Calculated properties

complex of one nitrogen vacancy and 2 fluorine atoms near the interface of Si2N2O on Si(001), distance from interface 1 into the Si: 0.2 Å
functional: r²SCAN
remark: one site in one model; not checked against measurements
binding energy (positive if bound) relative to 2 separate atoms of interstitial F 3.3 Å into the amorphous Si2N2O (Fermi level at mid-gap of Si): 4.18 eV
binding energy (positive if bound) relative to 2 separate atoms of interstitial F 3.3 Å into the amorphous Si2N2O (Fermi level at the CBM of Si): 2.81 eV